DFT results

| formula | space group | functional | result |
|---|---|---|---|
| triclinic C6H6N4O8 | P-1 | HSE06 | calculated minimum direct band gap 4.63 eV; calculated band gap with SOC 4.55 eV |
| rhombohedral BaCs6Br8 | R-3 | HSE06 | calculated minimum direct band gap 5.40 eV; calculated band gap with SOC 5.19 eV; calculated minimum direct band gap with spin-orbit coupling 5.22 eV |